r²SCAN predicts that interstitial H next to interstitial N in diamond cubic Si (Fd-3m) (charge 0) (remark: such values missed their lab check; one k-point can split like atoms by about 0.3 eV; the frozen core may make Si's shifts 10 to 20% too large) has a ΔE_B(Si 2p) relative to the perfect crystal (initial state, mean of 2 atoms 3.5 Å from the defect centre) of 0.07 eV, a ΔE_B(Si 2p) relative to the perfect crystal (initial state, mean of 2 atoms 3.7 Å from the defect centre) of 0.06 eV, a ΔE_B(Si 2p) relative to the perfect crystal (initial state, mean of 2 atoms 3.8 Å from the defect centre) of -0.10 eV, an initial-state Si 2p core-level binding energy shift relative to the pristine crystal for an atom 4.7 Å from the defect center of -0.14 eV and an initial-state Si 2p core-level binding energy shift relative to the pristine crystal for an atom 4.8 Å from the defect center of -0.15 eV.

r²SCAN predicts that H at an interstitial site (H_i) in β-N4Si3 (No. 176) (charge +1) (remark: such values missed their lab check; the frozen core may make Si's shifts 10 to 20% too large) has a ΔE_B(Si 2p) relative to the perfect crystal (initial state, mean of 3 atoms 2.2 Å from the defect centre) of 0.91 eV and a ΔE_B(Si 2p) relative to the perfect crystal (initial state, mean of 3 atoms 2.5 Å from the defect centre) of 0.64 eV.

r²SCAN predicts that Si-site P (PSi) in 4H-CSi (No. 186) (4H polytype, charge +1, on the Si site with 4 C at 1.88 to 1.89 Å) (remark: such values missed their lab check; the frozen core may make Si's shifts 10 to 20% too large) has a ΔE_B(Si 2p) relative to the perfect crystal (initial state, mean of 11 atoms 3.1 Å from the defect centre) of 0.48 eV.

r²SCAN predicts that the vacancy-C pair (VO–CSi) in α-quartz O2Si (No. 154) (charge -2) (remark: such values missed their lab check; the frozen core may make Si's shifts 10 to 20% too large) has an initial-state Si 2p core-level binding energy shift relative to the pristine crystal for an atom 1.8 Å from the defect center of -2.61 eV, an initial-state Si 2p core-level binding energy shift relative to the pristine crystal for an atom 2.9 Å from the defect center of -1.63 eV, an initial-state Si 2p core-level binding energy shift relative to the pristine crystal for an atom 3.1 Å from the defect center of -1.57 eV, an initial-state Si 2p core-level binding energy shift relative to the pristine crystal for an atom 3.8 Å from the defect center of -3.15 eV and an initial-state Si 2p core-level binding energy shift relative to the pristine crystal for an atom 4.0 Å from the defect center of -1.35 eV.